Computed values

| Crystal | Space group | Case | Theory | Remark | Result |
|---|---|---|---|---|---|
| H_P point defect in unsupported 1L black phosphorus | - | - | dielectric-dependent range-separated hybrid r²SCAN | such values missed their lab check | transition level above valence band (0/-1) 2.02 eV; transition level below conduction band (0/-1) 0.13 eV; transition level relative to the vacuum level (0/-1) -3.73 eV |
| bare C54 TiSi$_2$(001) surface | - | reaction Hf(OiPr)4 → Hf(OiPr)3* + OiPr* (with further changes of bonds; Hf(OiPr)4 = tetraisopropoxohafnium), 1.57 nm² surface unit cell | r²SCAN+rVV10 | this method missed its lab check on barriers; a higher saddle may lie on the way; a lower path may exist; other bonds change too; the slab has a lower form | transition-state energy (relative to the separated reactants) -3.35 eV |
| reaction Ru(cymene)(tmm)(g) + 14 (CH3)2NNH2(g) → Ru(s) + 14 CH3NCH2(g) + 14 HCN(g) + 24 H2(g) | - | cymene: p-cymene, tmm: trimethylenemethane | rev-vdW-DF2 | this method missed its lab check, putting depositions too far uphill | electronic reaction energy 26.58 eV; reaction free energy with each gas at 1 bar (200 °C) -6.05 eV; reaction free energy with each gas at 1 bar (300 °C) -11.40 eV; reaction free energy with each gas at 1 bar (400 °C) -16.83 eV |
| amorphous In-Zn-O with In:Zn = 1:1 | - | O atom (bonded to 4 In; 2.57 Å from the defect) at an O vacancy holding two H (charge 0; as two H on metals; the missing O was bonded to 4 In; nearest metals In at 2.1 Å, In at 2.1 Å, In at 2.3 Å, In at 2.5 Å and In at 3.5 Å) | HSE06 on r²SCAN geometries | such values missed their lab check; a learned potential made the glass; includes a lasting rearrangement of the glass | quadrupole coupling C_Q of ¹⁷O 1.58 MHz |
| O_Se in free-standing monolayer penta-PdSe$_2$ | - | - | r²SCAN+rVV10 + SOC | such values missed their lab check | transition level above valence band (0/-1) 1.82 eV; transition level below conduction band (0/-1) -0.21 eV; transition level relative to the vacuum level (0/-1) -3.79 eV |
| beta-Si$_3$N$_4$ | P6$_3$/m, No. 176 | nitrogen monovacancy (V_N), site N 6h, q=+1, no ph-e scattering, n$_{def}$ = 1e20 cm^-3, directional avg. | HSE06 (partly with r²SCAN force constants) + T-matrix and Boltzmann transport | the same calculation in r2SCAN missed its lab check on dopants that give free carriers; the defect's scattering is probably a little low; this method makes the pure crystal's conductivity far too high; a defect's relative effect may be much too large; a lower structure may have been missed; this charge state may not be the stable one | reduction of the lattice thermal conductivity at 300 K 59 % |
| monoclinic HfO2 | P21/c | Ca on Hf's site next to N on O's site, charge 0, at a 3-fold site of O, C1 symmetry, atom: the defect's N, with 1 O, 2 Hf and 1 Ca as neighbours | r²SCAN | - | on-site force constant (stiffest axis, with all other atoms held) 29.2 eV/Å²; on-site force constant (middle axis, with all other atoms held) 11.5 eV/Å²; on-site force constant (softest axis, with all other atoms held) 7.69 eV/Å² |
| GaN | - | substitutional arsenic impurity at the gallium site (AsGa), minimum-energy configuration at every charge state | HSE06 | not checked against measurements | relaxation volume (charge +2, Fermi level at the valence band top) 0.4 Å³; relaxation volume (charge +2, Fermi level at the conduction band bottom) 12.6 Å³; slope of the formation energy with tensile biaxial strain in the (001) plane (charge +2, Fermi level at the valence band top) -56 meV/%; slope of the formation energy with tensile strain under uniaxial stress along [100] (charge +2, Fermi level at the valence band top) -19 meV/% |
| single Mo atom adsorbed on V(110) | - | - | transition-state theory on PBEsol | the same calculation in r2SCAN+rVV10 missed its lab check on barriers | rate per path of hopping in the easiest direction (25 °C) 1.8e+08 s⁻¹; rate per path of hopping in the easiest direction (100 °C) 1.1e+09 s⁻¹; rate per path of hopping in the easiest direction (250 °C) 9.5e+09 s⁻¹; rate per path of hopping in the easiest direction (400 °C) 3.1e+10 s⁻¹ |
| tetragonal Nb$_3$Be$_2$ | P4/mbm, No. 127 | (100)-oriented single crystal, current direction [001], completely diffuse boundary scattering at the surfaces | r²SCAN + a Boltzmann size-effect model | not checked against measurements; its bulk resistivity comes from a calculation that missed its lab check | thin-film resistivity at 295 K (5 nm thick) 34.4 μΩ cm; thin-film resistivity at 295 K (10 nm thick) 31.7 μΩ cm; thin-film resistivity at 295 K (20 nm thick) 30.4 μΩ cm |
| amorphous In-Ga-Zn-O (In:Ga:Zn = 1:3:2) | - | metal with a share of the trapped electrons at interstitial H (charge -1; with two electrons trapped on metals) | HSE06 ΔSCF on r²SCAN geometries | not checked against measurements; a learned potential made the glass; without the cell's charged background, about 0.2 eV higher per unit of positive charge; some sites may ionize in a larger cell; some sites include a lasting rearrangement of the glass; most sites are probably less stable than at charge +1 | core-level In 3d binding-energy shift (relative to its element's mean in the defect-free film, mean over 14 sites where that is In) -0.62 eV; core-level In 3d binding-energy shift (relative to its element's mean in the defect-free film, lowest of 14 sites where that is In) -1.05 eV; core-level In 3d binding-energy shift (relative to its element's mean in the defect-free film, highest of 14 sites where that is In) -0.28 eV; core-level In 3d binding-energy shift (relative to its element's mean in the defect-free film, mean over the 5 sites where it's bonded to 3 O) -0.73 eV; core-level In 3d binding-energy shift (relative to its element's mean in the defect-free film, mean over the 6 sites where it's bonded to 4 O) -0.48 eV |
| interstitial H in amorphous In-Ga-Zn oxide (In:Ga:Zn = 2:1:3) | - | charge -1, with H bonded to In at 1.75 Å, Zn at 1.83 Å, and 2.39 Å from the nearest O | r²SCAN | a learned potential made the glass; this method's wavenumbers just missed their lab check | highest harmonic wavenumber of H 1799 cm-1; Bader charge of H -0.39 e |
| α-cristobalite SiO2(101) with 4.9 single silanols per nm² | - | band of the antisymmetric C-H stretch of CH2 bonded to two C (mixed with the antisymmetric C-H stretch of CH2 bonded to C and Si; one mode per cell) at the reacting site after the step O-H* + Si(nPr)Cl3 → O-Si(nPr)Cl2* + HCl, 1.6 nm² cell | r²SCAN+rVV10 | not checked against measurements; the product may have lower forms | infrared intensity (per cell, field normal to the surface) 1.5 km/mol |
| bare Ru(0001) as against amorphous SiO$_2$ with 4.1 × 10¹⁴ OH/cm² | - | initial uptake of bis(cyclopentadienyl)ruthenium after the inhibitor (dimethylamino)trimethylsilane (100 Pa; a full layer wherever it stays), 10 Pa precursor partial pressure | transition-state theory on optB88-vdW//r²SCAN+rVV10 (no better than guessing on published processes) | r2SCAN+rVV10 missed its lab check on sticking probabilities; first steps on ideal surfaces, not a film's selectivity; one patch of a glass that a learned potential made; the slab has a lower form; this approach missed its lab check on selectivity; uptake on Ru(0001) may be too high; uptake on SiO2 may be too high | log10 of the uptake rate on Ru(0001) over that on SiO2 (150 °C) 38.8; log10 of the uptake rate on Ru(0001) over that on SiO2 (250 °C) 31.5 |
| iodine ad-atom on a single freestanding sheet of 2H-phase WS$_2$ | - | - | rev-vdW-DF2 | - | most stable charge with Fermi level in mid gap 0.00 e |
| aq. reaction producing SiH$_3$(OH) + GeCl(OH)$_3$ from HCl + Ge(OH)$_3$(OSiH$_3$) | - | purely implicit solvation in pure water, undissociated molecules at 1 M | ωB97M-V/SMD//B3LYP-D4 | checked against only a few measurements | Gibbs energy of reaction at 25 °C -26.1 kJ/mol; electronic energy of reaction -28.0 kJ/mol |
| ferroelectric LiNbO$_3$ | R3c, No. 161 | substitutional tungsten impurity at the lithium site (WLi) | HSE06 | - | distance from the W atom to its nearest neighbour, O (charge +5) 1.84 Å; displacement of the W atom from the lattice site (charge +5) 0.11 Å; distance from the W atom to its nearest neighbour, O (charge +4) 1.83 Å; displacement of the W atom from the lattice site (charge +4) 0.13 Å; distance from the W atom to its nearest neighbour, O (charge +3) 1.85 Å; displacement of the W atom from the lattice site (charge +3) 0.33 Å |
| a-Al$_2$O$_3$/a-In$_3$GaZn$_2$O$_8$ stack | - | model's 26 Al atoms bonded to five O in the amorphous Al2O3 in a stack | PBEsol on HSE06 geometries | atoms' shifts narrowly missed their lab check; one small model of the interface; the frozen core made Al's shifts 12% off in test molecules | mean initial-state Al 2p binding-energy shift (relative to the mean line inside the amorphous Al2O3) 0.09 eV; lowest initial-state Al 2p binding-energy shift (relative to the mean line inside the amorphous Al2O3) -0.81 eV; highest initial-state Al 2p binding-energy shift (relative to the mean line inside the amorphous Al2O3) 0.77 eV |
| gas-phase dissociative ionization e⁻ + EtNH2 → NHEt + H⁺ + 2 e⁻ | - | parent molecule: ethylamine | r²SCAN-D4//ωB97X-D3(BJ) | - | thermochemical threshold energy at 0 K 17.58 eV |
| porous OSG (SiCOH) with CH3/Si = 2/3 (Si$_{27}$C$_{18}$O$_{45}$H$_{54}$ cell) | - | one HF molecule, transition-state geometry, bottleneck of one simulation cell, centered 2.56 Å from the nearest atom of the unperturbed host, shortest guest–host contact 1.92 Å (H···H) | r²SCAN+rVV10 | the glass is a bond-switching model; a lower path may be missing | harmonic wavenumber of the guest with the glass held still (highest mode) 3960 cm-1; harmonic wavenumber of the guest with the glass held still (2nd highest mode) 300 cm-1; harmonic wavenumber of the guest with the glass held still (3rd highest mode) 250 cm-1; harmonic wavenumber of the guest with the glass held still (4th highest mode) 80 cm-1; harmonic wavenumber of the guest with the glass held still (5th highest mode) 60 cm-1 |
| (OH + H)/Si(100)-(2×1) (1 OH and 1 H per dimer, all OH on the same side of the row) | - | reaction Si-H* + Ru(EtCp)2 → Si-Ru(EtCp)* + EtCpH (Ru(EtCp)2 = bis(ethylcyclopentadienyl)ruthenium) at a full inhibitor layer of (dimethylamino)trimethylsilane (bound by SiMe3(NMe2) + H* → SiC3H9* + C2H7N; 3.4 per nm²), less one molecule per cell,, A = 1.18 nm², P = 10 Pa | transition-state theory on r²SCAN+rVV10 | not checked against measurements; with estimated vibrations | Arrhenius activation energy of the reaction from the adsorbed state (250 °C) 3.51 eV; log10 of the prefactor of the reaction from the adsorbed state in s⁻¹ (250 °C) 11.1; log10 of the rate constant of the reaction from the adsorbed state in s⁻¹ (250 °C) -22.7; log10 of the reverse rate constant in s⁻¹ (250 °C) 2.8; log10 of the reaction probability per collision (250 °C) -33.1 |
| prereaction complex for the ligand exchange ZrCl$_4$(g) + SiH$_3$N(CH$_3$)$_2$(g) → Zr(N(CH$_3$)$_2$)Cl$_3$(g) + SiH$_3$Cl(g) | - | calculated as a singlet | ωB97X-D3(BJ) | - | Zr-Cl distance (bond that the reaction breaks) 2.36 Å; Zr-Cl Mayer bond order (bond that the reaction breaks) 0.99; Si-N distance (bond that the reaction breaks) 1.80 Å; Si-N Mayer bond order (bond that the reaction breaks) 0.83; Zr-N distance (bond that the reaction forms) 2.44 Å; Zr-N Mayer bond order (bond that the reaction forms) 0.32 |
| tetragonal TiAl$_3$ | I4/mmm, No. 139 | silicon diffusing by the vacancy mechanism, Al-site species + V_Al pair, chemical-potential range cut off by elemental precipitation or spontaneous vacancies, stability against other compounds not imposed | PBEsol on r²SCAN geometries | the same calculation in r2SCAN missed its lab check; an upper bound; diffusion in real samples may be far faster | activation energy of diffusion with equilibrium vacancies (Ti-rich) 2.83 eV; activation energy of diffusion with equilibrium vacancies (Al-rich) 3.37 eV |
| gaseous PH2(SiH3)⁺ | - | doublet, cation of: (silyl)phosphine | ωB97X-D3(BJ) | - | Hirshfeld charge on the P atom 0.40 e; Hirshfeld charge on each lone H on the central P 0.09 e; Hirshfeld charge on the silyl ligand 0.41 e; Hirshfeld spin population on the P atom 0.85; Hirshfeld spin population on each lone H on the central P 0.03; Hirshfeld spin population on the silyl ligand 0.09 |